Simulation summary

Task: estimate the PET-OMat-S (machine-learned potential) result for orthorhombic Co<sub>4</sub>Ni intermetallic (Immm) ((100) plane strained biaxially by -0.8%).
Answer: strain-induced change in total energy 1.620 meV per atom and average in-plane normal stress (+ tensile, − compressive) -3.013 GPa